DFT results

Q: What does transition-state theory on ωB97M-V//r2SCAN+rVV10 give for tricarbonyl(trimethylenemethane)ruthenium adsorbed on Si-CH3-terminated amorphous SiO2 (4.1 groups per nm²) (lateral cell area: 1.45 nm²) (remark: not checked against measurements; one patch of a glass that a learned potential made; the slab may have a lower form)?
A: The Ea(molecular desorption, 250 °C) in the Arrhenius rate law is 0.47 eV, the lg(k_des/s⁻¹), molecular desorption, T = 150 °C is 11.2, the lg(k_des/s⁻¹), molecular desorption, T = 250 °C is 12.3 and the lg(k_des/s⁻¹), molecular desorption, T = 350 °C is 13.0.